Calculated properties

amorphous Si93Mg7 oxide / r²SCAN with HSE06's shift (remark: a learned potential made the glass) / computed Tauc gap 7.51 eV / refractive index at 633 nm 1.468
Ge0.46Te0.14S0.4 glass / r²SCAN with HSE06's shift (remark: a learned potential made the glass; this method failed a lab check: Tauc gap, between like materials) / computed Tauc gap 0.775 eV
amorphous Si53Al25Zn22 oxide / r²SCAN with HSE06's shift (remark: a learned potential made the glass) / computed Tauc gap 4.92 eV / refractive index at 633 nm 1.576
amorphous Si68Sr32 oxynitride with 26% N / r²SCAN with HSE06's shift (remark: a learned potential made the glass) / computed Tauc gap 5.09 eV / refractive index at 633 nm 1.704
amorphous B59Si41 oxide / r²SCAN with HSE06's shift (remark: a learned potential made the glass) / computed Tauc gap 7.88 eV / refractive index at 633 nm 1.459
Hf0.8Y0.13Al0.07O1.9 glass / r²SCAN with HSE06's shift (remark: a learned potential made the glass) / computed Tauc gap 5.56 eV / refractive index at 633 nm 2.053
AlMgZrSiOxNy glass (Al:Mg:Zr:Si = 50:25:16:9, O:N = 85:15) / r²SCAN with HSE06's shift (remark: a learned potential made the glass) / computed Tauc gap 4.33 eV / refractive index at 633 nm 1.842
Ge0.45Si0.15Se0.4 glass / r²SCAN with HSE06's shift (remark: a learned potential made the glass; this method failed a lab check: Tauc gap, between like materials) / computed Tauc gap 0.899 eV
SiBOxNy glass (Si:B = 63:37, O:N = 52:48) / r²SCAN with HSE06's shift (remark: a learned potential made the glass) / computed Tauc gap 5.14 eV / refractive index at 633 nm 1.716
Si0.66Mg0.19Zr0.15O1.81 glass / r²SCAN with HSE06's shift (remark: a learned potential made the glass) / computed Tauc gap 5.94 eV / refractive index at 633 nm 1.610
Ti0.78Si0.13Ta0.09O2.045 glass / r²SCAN with HSE06's shift (remark: a learned potential made the glass) / computed Tauc gap 4.11 eV / refractive index at 633 nm 2.268
HfAlOxNy glass (Hf:Al = 75:25, O:N = 70:30) / r²SCAN with HSE06's shift (remark: a learned potential made the glass) / computed Tauc gap 3.81 eV / refractive index at 633 nm 2.219
Ge0.25As0.09Se0.66 glass / r²SCAN with HSE06's shift (remark: a learned potential made the glass; this method failed a lab check: Tauc gap, between like materials) / computed Tauc gap 1.66 eV
Ta0.84Si0.16O2.42 glass / r²SCAN with HSE06's shift (remark: a learned potential made the glass) / computed Tauc gap 4.80 eV / refractive index at 633 nm 1.947
Hf0.73Si0.22Ta0.05O2.025 glass / r²SCAN with HSE06's shift (remark: a learned potential made the glass) / computed Tauc gap 5.34 eV / refractive index at 633 nm 1.980
Ge0.22As0.26Te0.52 glass / r²SCAN with HSE06's shift (remark: a learned potential made the glass; this method failed a lab check: Tauc gap, between like materials) / computed Tauc gap 0.661 eV
Si0.58B0.28Li0.14O1.65 glass / r²SCAN with HSE06's shift (remark: a learned potential made the glass) / computed Tauc gap 7.52 eV / refractive index at 633 nm 1.466
Al0.75Ti0.25O1.625 glass / r²SCAN with HSE06's shift (remark: a learned potential made the glass) / computed Tauc gap 4.30 eV / refractive index at 633 nm 1.891
Ta0.36Zr0.33Hf0.31O2.18 glass / r²SCAN with HSE06's shift (remark: a learned potential made the glass) / computed Tauc gap 4.84 eV / refractive index at 633 nm 2.133
amorphous La62Hf38 oxynitride with 35% N / r²SCAN with HSE06's shift (remark: a learned potential made the glass) / computed Tauc gap 3.36 eV / refractive index at 633 nm 2.298
Ge0.44Se0.33S0.23 glass / r²SCAN with HSE06's shift (remark: a learned potential made the glass; this method failed a lab check: Tauc gap, between like materials) / computed Tauc gap 1.27 eV
melt-quenched amorphous B28.3Zn8.2Ba6.4O57.1 / r²SCAN with HSE06's shift (remark: a learned potential made the glass) / computed Tauc gap 5.70 eV / refractive index at 633 nm 1.647
Ti0.44La0.22Si0.2Hf0.14O1.89 glass / r²SCAN with HSE06's shift (remark: a learned potential made the glass) / computed Tauc gap 4.50 eV / refractive index at 633 nm 2.045
YAlOxNy glass (Y:Al = 88:12, O:N = 52:48) / r²SCAN with HSE06's shift (remark: a learned potential made the glass) / computed Tauc gap 3.18 eV / refractive index at 633 nm 2.306
melt-quenched amorphous Sn19.5Zr7.4Hf4.7In2O66.3 / r²SCAN with HSE06's shift (remark: a learned potential made the glass) / computed Tauc gap 3.33 eV / refractive index at 633 nm 2.077
Al0.64B0.36O1.5 glass / r²SCAN with HSE06's shift (remark: a learned potential made the glass) / computed Tauc gap 6.31 eV / refractive index at 633 nm 1.614
In0.18Sb0.42Te0.4 glass / r²SCAN with HSE06's shift (remark: a learned potential made the glass; this method failed a lab check: Tauc gap, between like materials) / computed Tauc gap 0.306 eV
Ti0.7Al0.3O1.85 glass / r²SCAN with HSE06's shift (remark: a learned potential made the glass) / computed Tauc gap 4.09 eV / refractive index at 633 nm 2.208
Si0.36P0.25Zn0.23Al0.16O1.815 glass / r²SCAN with HSE06's shift (remark: a learned potential made the glass) / computed Tauc gap 5.10 eV / refractive index at 633 nm 1.540
Si0.52Al0.37Ca0.11O1.705 glass / r²SCAN with HSE06's shift (remark: a learned potential made the glass) / computed Tauc gap 6.64 eV / refractive index at 633 nm 1.550
SiBOxNy glass (Si:B = 92:8, O:N = 40:60) / r²SCAN with HSE06's shift (remark: a learned potential made the glass) / computed Tauc gap 4.66 eV / refractive index at 633 nm 1.835
amorphous Hf59Ti20Zr11Al10 oxide / r²SCAN with HSE06's shift (remark: a learned potential made the glass) / computed Tauc gap 4.30 eV / refractive index at 633 nm 2.176